Computed values

| crystal | case | theory | remark | shift on doping of the fourth-lowest level into which the valence band edge splits (minority spin) [eV] | spectral weight of the fourth-lowest level into which the valence band edge splits (minority spin) [%] |
|---|---|---|---|---|---|
| 3C-SiC (F-43m) with Be on 3.12% of the Si sites (1.5×10²¹ cm⁻³) | periodic array of neutral dopants, at the undoped r2SCAN lattice, site symmetry 3m, no spin-orbit coupling | r²SCAN | not checked against measurements; another form is close in energy, and other methods may prefer it; its carriers are neither clearly free nor bound; the valence band edge is ill-defined | 0.963 | 10 |